Sn2P (space group #141), +1.5% biaxial strain in the (001) plane by DFT (PBE) -> electronic density of states near the Fermi level (within about 0.2 eV) 0.410 states/eV per atom, ΔE vs. the undeformed cell 3.834 meV atom⁻¹, average in-plane stress (σxx + σyy)/2 (tensile > 0) 1.593 GPa
ZrTaC2 (space group #123), -0.8% biaxial strain in the (001) plane by DFT (PBEsol) -> electronic density of states near the Fermi level (within about 0.2 eV) 0.281 states/eV per atom, Fermi velocity averaged over the Fermi surface 7.514 10⁵ m/s, ΔE vs. the undeformed cell 3.671 meV atom⁻¹, average in-plane stress (σxx + σyy)/2 (tensile > 0) -5.863 GPa